Computed values

When a nearest-neighbor H_i–Sn_Si pair in low quartz (silicon dioxide) (charge 0, spin 1/2, about C1 symmetry, nucleus: O with 1 Si at 1.60 Å and 1 Sn at 2.01 Å, 2.01 Å from the atom with the most spin) is calculated with DD-PBE0 on HSE06 geometries, the Fermi contact hyperfine coupling a_iso of ¹⁷O is -79.2 MHz, the A_dip(¹⁷O) (A∥ = A_iso + 2A_dip) is -22.5 MHz, the ¹⁷O quadrupole coupling constant is -4.33 MHz and the local spin population from Voronoi analysis is 0.130 electrons.
When the v_Al defect in sapphire (aluminium oxide) (charge +3, spin 2, about C1 symmetry, nucleus: O with 4 Al at 1.88 to 2.03 Å, 2.47 Å from the atom with the most spin) is calculated with r2SCAN on HSE06 geometries (remark: a lower, rearranged state exists; the state is in doubt; the ground state is unsure; in a test radical the isotropic part was over 25% off the all-electron value), the Fermi contact hyperfine coupling a_iso of ¹⁷O is -7.51 MHz and the A_dip(¹⁷O) (A∥ = A_iso + 2A_dip) is -7.70 MHz.
When interstitial Mo in monoclinic HfO2 (space group P21/c) (charge -3, spin 1/2, about C1 symmetry, nucleus: O with 3 Hf at 2.01 to 2.14 Å, 3.1 Å from the atom with the most spin) is calculated with DD-PBE0 on HSE06 geometries (remark: this charge is never the stable one), the Fermi contact hyperfine coupling a_iso of ¹⁷O is -18.8 MHz, the A_dip(¹⁷O) (A∥ = A_iso + 2A_dip) is -5.45 MHz, the ¹⁷O quadrupole coupling constant is 1.09 MHz and the local spin population from Voronoi analysis is 0.054 electrons.
When Al on Ti's site in tetragonal SrTiO3 (space group I4/mcm) (charge 0, spin 1/2, about C1 symmetry, nucleus: O with 1 Al at 1.92 Å, 1 Ti at 2.16 Å and 3 Sr at 2.75 to 2.81 Å, with the most spin) is calculated with PBEsol on HSE06 geometries (remark: this charge is never the stable one; some of the distortion may be the host's own), the Fermi contact hyperfine coupling a_iso of ¹⁷O is -15.7 MHz, the A_dip(¹⁷O) (A∥ = A_iso + 2A_dip) is -59.7 MHz, the ¹⁷O quadrupole coupling constant is -6.16 MHz and the local spin population from Voronoi analysis is 0.406 electrons.